HSE run on InTi2Ge (No. 123) finished: electronic DOS in a window of about ±0.2 eV centered on the Fermi energy = 0.308 states/eV per atom, mean carrier speed at the Fermi energy = 6.100 10⁵ m/s
TASK run on AgKO2 (No. 47), biaxial ε∥ = -3%, (001) plane finished: directionally averaged hole effective mass (harmonic mean) = 1.824 m0